r2SCAN run on polar o-Hf0.5Zr0.5O2 with 3.12% of the cations replaced by Ba and 1.56% of the O sites left vacant as compensation, lattice-matched to the polar phase's (001) plane under +3% biaxial strain, own minimum-energy orientation, cation disorder from a single Zr16Hf15BaO63 SQS (remark: not checked against measurements) finished: calculated bandgap (counting any defect levels) = 4.4 eV
HSE06 on r2SCAN+rVV10 geometries run on tetragonal (P42/nmc) HfO2 with Gd on 6.25% of the cation sites and compensating vacancies on 1.56% of the O sites, clamped to the polar phase's (001) plane at -1% biaxial strain, in its own lowest orientation, one quasi-random Hf30Gd2O63 cell (remark: not checked against measurements; the tetragonal cell is distorted, and is tetragonal only on average; 4f levels left out) finished: calculated bandgap (counting any defect levels) = 6.2 eV
PBEsol run on sphalerite-structure AlN:(B,Gd) with 4.17 at.% B and 4.17 at.% Gd relative to all cations, unstressed, disorder represented by a single Al44B2Gd2N48 quasirandom cell (remark: the same calculation in HSE06 missed its lab check; 4f levels left out) finished: calculated bandgap (counting any defect levels) = 2.8 eV
r2SCAN+rVV10 run on antipolar orthorhombic (Pbca) ZrO2 with La on 6.25% of cation sites, compensating vacancies on 1.56% and uncompensated vacancies on 3.12% of O sites, unstressed, disorder represented by a single Zr30La2O61 quasirandom cell (remark: not checked against measurements) finished: calculated bandgap (counting any defect levels) = 0.7 eV
HSE06 on r2SCAN+rVV10 geometries run on polar o-Hf0.5Zr0.5O2 with 12.5% of the cations replaced by Sc and 3.12% of the O sites left vacant as compensation, (111) film, 0% biaxial strain, Hf14Zr14Sc4O62 SQS cell, homogeneous polarization switching with polar and spacer layers interchanged finished: calculated bandgap (at the transition state) = 5.4 eV
LDA run on polar orthorhombic (Pca21) HfO2 with Ca on 6.25% of the cation sites and compensating vacancies on 3.12% of the O sites, clamped to the polar phase's (001) plane at 0% biaxial strain, in its own lowest orientation, one quasi-random Hf30Ca2O62 cell (remark: not checked against measurements) finished: calculated bandgap (counting any defect levels) = 3.5 eV
HSE06 on r2SCAN+rVV10 geometries run on wurtzite Al0.75Sc0.25N with O on 6.25% of the anion sites and compensating vacancies on 2.08% of the cation sites, (0001) film at -3% biaxial strain, one quasi-random Al35Sc12N45O3 cell, uniform polarization reversal through the layered hexagonal structure finished: calculated bandgap (at the transition state) = 3.2 eV
HSE06 on r2SCAN+rVV10 geometries run on polar orthorhombic Hf0.5Zr0.5O2 with Sn substituting for 6.25% of the cations, (111) film, -2% biaxial strain, Hf15Zr15Sn2O64 SQS cell, homogeneous polarization switching with polar and spacer layers interchanged finished: calculated bandgap (at the transition state) = 5.6 eV
optB86b-vdW run on parallel heterobilayer of CdCl2 on ZrSe2 with AbC AbC stacking, stacking sequence read from the bottom up, capital letters denote anions, lattice-matched by strain (remark: not checked against measurements) finished: calculated bandgap = 0.5 eV
PBEsol run on sphalerite-structure GaN:(Li,P) with 12.5 at.% Li and 12.5 at.% P relative to all cations, unstressed, disorder represented by a single Ga36Li6P6N48 quasirandom cell (remark: the same calculation in HSE06 missed its lab check) finished: calculated bandgap (counting any defect levels) = 0.9 eV
r2SCAN run on rock salt-type GaN:Mg,W (6.25% Mg, 2.08% W, relative to all cations), unstressed, disorder represented by a single Ga44Mg3WN48 quasirandom cell (remark: the same calculation in HSE06 missed its lab check) finished: calculated bandgap (counting any defect levels) = 1.3 eV
HSE06 on r2SCAN+rVV10 geometries run on polar o-Hf0.75Zr0.25O2 with 6.25% of the cations replaced by Sr and 3.12% of the O sites left vacant as compensation, zero external stress, single Hf23Zr7Sr2O62 SQS cell, lowest-lying free (unconstrained) switching path found, 32-f.u. cell finished: calculated bandgap (at the transition state) = 5.4 eV
HSE06 on r2SCAN+rVV10 geometries run on polar orthorhombic ZrO2 whose cation sites are 6.25% La and 6.25% Sc, with 3.12% of the O sites vacant to compensate, no applied stress, Zr28La2Sc2O62 quasirandom supercell (one configuration), homogeneous reversal via polar-spacer layer interchange (remark: a more distorted form of the stress-free polar phase is lower; includes an atom's hop to another site) finished: calculated bandgap (at the transition state) = 5.3 eV
HSE06 on r2SCAN+rVV10 geometries run on rock salt AlN with Mg on 16.7% of the cation sites and Ge on 16.7% of the cation sites, stress-free, one quasi-random Al32Mg8Ge8N48 cell (remark: this method missed its lab check) finished: calculated bandgap (counting any defect levels) = 3.8 eV
HSE06 on r2SCAN+rVV10 geometries run on w-ZnO:Ca with Ca at 25% of cation sites, (0001) film, -1% biaxial strain, one Zn36Ca12O48 SQS, lowest-barrier unconstrained switching path found, 48 f.u. finished: calculated bandgap (at the transition state) = 3.2 eV
r2SCAN+rVV10 run on 16-formula-unit anatase TiO2 cell containing 1 P_Ti and 1 N_O, most stable of the configurations tested, unstressed, P1 space group (remark: not checked against measurements) finished: calculated bandgap = 2.4 eV
r2SCAN+rVV10 run on monoclinic (P21/c) HfO2 with Ag on 6.25% of the cation sites and compensating vacancies on 4.69% of the O sites, stress-free, one quasi-random Hf30Ag2O61 cell (remark: not checked against measurements) finished: calculated bandgap (counting any defect levels) = 2.7 eV
r2SCAN+rVV10 run on Hf0.75Zr0.25O2 in the tetragonal P42/nmc structure with La replacing 6.25% of the cations, charge-balanced by vacancies on 1.56% of the O sites, unstressed, disorder represented by a single Hf23Zr7La2O63 quasirandom cell (remark: not checked against measurements; the tetragonal cell is distorted, and is tetragonal only on average) finished: calculated bandgap (counting any defect levels) = 4.3 eV
HSE06 on r2SCAN+rVV10 geometries run on polar o-HfO2 co-doped on the cation sublattice with Al (6.25%) and Mo (3.12%), zero external stress, single Hf29Al2MoO64 SQS cell, lowest-lying free (unconstrained) switching path found, 32-f.u. cell (remark: the saddle is unconfirmed) finished: calculated bandgap (at the transition state) = 3.5 eV
DD-PBE0 on r2SCAN+rVV10 geometries run on perovskite-phase SrZrO3 with Si occupying 1 of the Zr sites in 8 formula units, SG R-3, σ_ij = 0 (remark: not checked against measurements) finished: calculated bandgap = 5.6 eV
HSE06 on r2SCAN+rVV10 geometries run on zinc blende Al0.75Sc0.25N with P on 4.17% of the anion sites, stress-free, one quasi-random Al36Sc12P2N46 cell (remark: this method missed its lab check) finished: calculated bandgap (counting any defect levels) = 3.2 eV
HSE06 on r2SCAN+rVV10 geometries run on polar o-phase HfO2 (Pca21, No. 29) with anion-site fractions of 1.56% N and 1.56% F, lowest unconstrained ferroelectric switching pathway identified for 32 f.u., Hf32O62NF supercell, zero external stress finished: calculated bandgap (at the transition state) = 5.6 eV
r2SCAN+rVV10 run on NaCl-type CaO with 2 Sr substituted for Ca per 16 formula units, one quasi-random cell, stress-free, space group Fmmm (remark: not checked against measurements) finished: calculated bandgap = 4.1 eV
HSE06 on r2SCAN+rVV10 geometries run on polar orthorhombic HfO2 whose cation sites are 6.25% Y and 6.25% Gd, with 3.12% of the O sites vacant to compensate, cell relaxed to zero stress, single Hf28Y2Gd2O62 SQS, all units switched together through Pbcm, oxygen penetrating the cation planes (remark: 4f levels left out) finished: calculated bandgap (at the transition state) = 4.8 eV